Formula; Space group; System; Theory; Substitution energy [eV]
Ag7Al; Fm-3m; Tl substituting for Al, 1 in 4; PBEsol; 0.63
h-yttrium indate; -; molybdenum-on-indium substitution, 1 in 6; r²SCAN+D3(BJ); 1.49
A15 V3Ir; -; tungsten-on-iridium substitution, 1 in 8; SevenNet-0 (machine-learned potential); 1.43
TiIrAl5; P4/mmm; Ru substituting for Ir, 1 in 4; PET-MAD-S 1.6 (machine-learned potential); 0.65